DFT results

| Formula | Symmetry | Case | Method | Substitution energy [eV] |
|---|---|---|---|---|
| HfSe2 | P-3m1 | P substituting for Se, under -3% of biaxial strain in the (0001) plane, 1 in 18 | PBE+D3(BJ) | 1.68 |